Calculated properties

AuS in C2/m by optB86b-vdW => mass per unit volume 8.94 g/cm3, formation energy with respect to competing phases -61 meV/atom, density of states at the Fermi level 0.04 per eV per atom
Ir$_2$InGa$_2$ in No. 129 by r2SCAN => mass per unit volume 12.38 g/cm3, formation energy with respect to competing phases 170 meV/atom, crystal binding energy relative to isolated atoms 4.71 eV atom⁻¹, density of states at the Fermi level 0.46 per eV per atom
CoBe$_2$ in No. 139 by r2SCAN => mass per unit volume 5.13 g/cm3, formation energy with respect to competing phases 27 meV/atom, crystal binding energy relative to isolated atoms 4.30 eV atom⁻¹, density of states at the Fermi level 0.28 per eV per atom
SiSe in No. 12 by r2SCAN => mass per unit volume 3.22 g/cm3, formation energy with respect to competing phases 91 meV/atom, crystal binding energy relative to isolated atoms 3.90 eV atom⁻¹
CeAuIn in No. 189 by r2SCAN => mass per unit volume 10.10 g/cm3, formation energy with respect to competing phases -61 meV/atom, crystal binding energy relative to isolated atoms 4.07 eV atom⁻¹, density of states at the Fermi level 0.49 per eV per atom
BiSnSbO6 in P312 by r2SCAN => mass per unit volume 7.34 g/cm3, crystal binding energy relative to isolated atoms 4.40 eV atom⁻¹
CsCl-type YbCd by r2SCAN => mass per unit volume 9.04 g/cm3, formation energy with respect to competing phases -83 meV/atom, crystal binding energy relative to isolated atoms 1.96 eV atom⁻¹
Mg$_2$Fe$_3$Al in No. 166 by r2SCAN => mass per unit volume 4.44 g/cm3, formation energy with respect to competing phases 141 meV/atom, crystal binding energy relative to isolated atoms 3.49 eV atom⁻¹, density of states at the Fermi level 0.66 per eV per atom
LaPdSb in No. 194 by r²SCAN+rVV10 => mass per unit volume 8.07 g/cm3, formation energy with respect to competing phases -95 meV/atom, crystal binding energy relative to isolated atoms 5.09 eV atom⁻¹, density of states at the Fermi level 0.18 per eV per atom
La$_4$O$_4$Se$_3$ in No. 38 by r²SCAN+rVV10 => mass per unit volume 6.19 g/cm3, formation energy with respect to competing phases -36 meV/atom, crystal binding energy relative to isolated atoms 6.47 eV atom⁻¹; vs lab value: density 6.19 g/cm³ (single crystal, directly measured density)
ZnIn$_2$GeN$_4$ in No. 7 by r2SCAN => mass per unit volume 6.60 g/cm3, formation energy with respect to competing phases 16 meV/atom, crystal binding energy relative to isolated atoms 3.86 eV atom⁻¹
As$_4$S$_5$ in No. 11 by r²SCAN+rVV10 => mass per unit volume 3.36 g/cm3, formation energy with respect to competing phases 9 meV/atom, crystal binding energy relative to isolated atoms 3.23 eV atom⁻¹; vs lab value: density 3.41 g/cm³ (uzonite, from X-ray cell)
In3GaP4 in I-42m by r2SCAN => mass per unit volume 4.60 g/cm3, formation energy with respect to competing phases 11 meV/atom, crystal binding energy relative to isolated atoms 3.35 eV atom⁻¹
cubic VC by r2SCAN => mass per unit volume 5.84 g/cm3, formation energy with respect to competing phases 75 meV/atom, density of states at the Fermi level 0.54 per eV per atom; vs lab value: density 5.77 g/cm³ (face-centred cubic)
Ba$_2$InO$_4$ in No. 139 by r²SCAN+rVV10 => mass per unit volume 6.43 g/cm3, formation energy with respect to competing phases 60 meV/atom, crystal binding energy relative to isolated atoms 5.00 eV atom⁻¹, density of states at the Fermi level 0.34 per eV per atom
kyanite-type Al2GeO5 in P-1 by r2SCAN => mass per unit volume 4.43 g/cm3, formation energy with respect to competing phases -12 meV/atom, crystal binding energy relative to isolated atoms 5.92 eV atom⁻¹
Ruddlesden–Popper Ba$_3$Zr$_2$O$_7$ by r2SCAN => mass per unit volume 6.07 g/cm3, formation energy with respect to competing phases -1 meV/atom, crystal binding energy relative to isolated atoms 6.57 eV atom⁻¹
alpha-CrPO$_4$ by r²SCAN+U => mass per unit volume 3.43 g/cm3, formation energy with respect to competing phases -40 meV/atom
Hf$_2$NbMn$_3$ in No. 38, nonmagnetic calculation by r2SCAN => mass per unit volume 11.15 g/cm3, crystal binding energy relative to isolated atoms 4.75 eV atom⁻¹, density of states at the Fermi level 0.834 per eV per atom
pilsenite (Bi4Te3) in R-3m by r²SCAN+rVV10 => mass per unit volume 8.35 g/cm3, formation energy with respect to competing phases -8 meV/atom, crystal binding energy relative to isolated atoms 2.73 eV atom⁻¹, density of states at the Fermi level 0.02 per eV per atom; vs lab value: density 8.45 g/cm³ (pilsenite)
Ni$_2$ZnSi$_2$ in No. 164 by r2SCAN => mass per unit volume 6.36 g/cm3, formation energy with respect to competing phases 19 meV/atom, density of states at the Fermi level 0.22 per eV per atom
Ba$_2$ThO$_4$ in No. 55 by r2SCAN => mass per unit volume 7.01 g/cm3, formation energy with respect to competing phases -20 meV/atom, crystal binding energy relative to isolated atoms 6.45 eV atom⁻¹
CsErZnTe$_3$ in No. 63 by r2SCAN => mass per unit volume 5.70 g/cm3, formation energy with respect to competing phases -27 meV/atom; vs lab value: density 5.916 g/cm³ (orthorhombic, 153 K, calculated from X-ray cell)
Sb$_4$S$_3$ in No. 62 by r2SCAN => mass per unit volume 4.12 g/cm3, formation energy with respect to competing phases 50 meV/atom, crystal binding energy relative to isolated atoms 2.89 eV atom⁻¹